Calculated properties

1. Ga2Sn5Y4 (P2/m): r²SCAN Fermi-level density of states g(EF) in the presence of SOC 0.25 per eV per atom
2. MgNi3Si2 (P6/mmm): r²SCAN wavelength of the reflectance dip 750 nm, R at the reflectance dip 57 %
3. ThIr2Si2 (P4/nmm), 193Ir Mössbauer spectrum: r²SCAN average isomer shift relative to Ir metal 0.55 mm/s
4. AlAuBa (P4/nmm): r²SCAN DOS at EF 0.56 per eV per atom
5. Au14GeSb (Amm2): r²SCAN Fermi-level density of states g(EF) in the presence of SOC 0.27 per eV per atom
6. Ca2InZn5 (Cmcm): r²SCAN volume-normalized absorption cross section of a small nanosphere in water (400–700 nm) 22 μm²/μm³, volume-normalized absorption cross section of a small nanosphere in water (700–1350 nm) 3.7 μm²/μm³
7. AgLa2Rh4Sb3 (P-4m2): r²SCAN 5d-projected local density of states at the Fermi level per eV per lanthanum atom 0.42, 4f-projected local density of states at the Fermi level per eV per lanthanum atom 0.064, 4d-projected local density of states at the Fermi level per eV per rhodium atom 0.52, 4d-projected local density of states at the Fermi level per eV per silver atom 0.054, 5s-projected local density of states at the Fermi level per eV per antimony atom 0.010, 5p-projected local density of states at the Fermi level per eV per antimony atom 0.28
8. Au2Ga3Mg3Rh (P-62m): r²SCAN Fermi-level density of states g(EF) in the presence of SOC 0.35 per eV per atom
9. BaPPt (P2_1/c): r2SCAN+rVV10 elastic constant C11 83.0 GPa, elastic constant C12 45.2 GPa, elastic constant C13 64.7 GPa, elastic constant C22 149 GPa, elastic constant C23 82.4 GPa, elastic constant C33 124 GPa
10. Ca3Cu2 (Cmc2_1): r2SCAN+rVV10 3d-projected local density of states at the Fermi level per eV per calcium atom 0.55, 3d-projected local density of states at the Fermi level per eV per copper atom 0.056
11. IrPdTe4 (P2/m): r2SCAN+rVV10 width of the hyperbolic frequency range 0.00 eV, absorptive part ε2 of the interband dielectric function averaged from 800 to 2500 nm 34
12. Rb3S6ScU2 (C2/m): r2SCAN+rVV10 mean Bader charge on rubidium atoms 0.79 e, mean Bader charge on scandium atoms 1.86 e, mean Bader charge on uranium atoms 1.94 e, mean Bader charge on sulfur atoms -1.35 e
13. Na4Tm3ScTe8 (R-3m): r2SCAN+rVV10 mean atomic volume 29.8 A^3/atom
14. NbCo3Ga2 (P4/mmm): r²SCAN mean Bader charge on niobium atoms 0.87 e, mean Bader charge on cobalt atoms -0.45 e, mean Bader charge on gallium atoms 0.24 e
15. C13H19NO3 (P2_1): r2SCAN+rVV10 nearest-neighbour bond length d(H–O) 0.98 angstrom, nearest-neighbour bond length d(C–H) 1.08 angstrom, nearest-neighbour bond length d(C–O) 1.36 angstrom, shortest C–C bond length 1.38 angstrom, nearest-neighbour bond length d(C–N) 1.45 angstrom
16. NpO6Sr2Tl2 (C2/m): r²SCAN magnetic moment on the neptunium atom 1.01 Bohr magnetons
17. TiV7 (R-3m): r²SCAN net magnetization 0.00 μB per atom
18. Zr3Ti3GaSb2 (P-62m): r²SCAN (remark: metallic, and in good metals electrons carry most of the heat) ratio of bulk to shear moduli (K/G) 1.75, longitudinal wave velocity 5.66 km/s, shear wave velocity 3.22 km/s, mean sound speed 3.58 km/s, characteristic Debye temperature Θ 394 K, κL,min 0.92 W/(m·K)
19. BaPdSr3 (Cmmm): r2SCAN+rVV10 reflectance at 450 nm 46 %, reflectance at 550 nm 62 %, reflectance at 633 nm 63 %, reflectance at 650 nm 63 %
20. PtRh7Ru4 (P-1): r²SCAN nearest-neighbour bond length d(Ru–Rh) 2.61 angstrom, shortest Rh–Rh bond length 2.62 angstrom, nearest-neighbour bond length d(Rh–Pt) 2.68 angstrom
21. Y2Zr2O7 (yttrium zirconate) (C2/m): r2SCAN shifted to the HSE06 gap refractive index n (λ → ∞) 1.84, electronic part of the relative permittivity (εel) 3.40, refractive index n (λ = 589 nm) 1.87, long-wavelength refractive-index anisotropy 0.033, 589 nm birefringence 0.035, Vd 43
22. Mn2V6W (C2/m): r²SCAN elastic constant C46 3.6 GPa
23. As5Y4Zr (I4/m): r²SCAN reflectance at 450 nm 39 %, reflectance at 550 nm 39 %, reflectance at 633 nm 37 %, reflectance at 650 nm 37 %
24. ordered Co3Ge0.5Si0.5 (P4/mmm): r²SCAN number of 3d electrons per cobalt atom in filled states 7.9, occupied Co 3d band center relative to the Fermi level -2.73 eV, number of 4s electrons per germanium atom in filled states 1.4, occupied Ge 4s band center relative to the Fermi level -10.32 eV, number of 4p electrons per germanium atom in filled states 3.3, occupied Ge 4p band center relative to the Fermi level -5.00 eV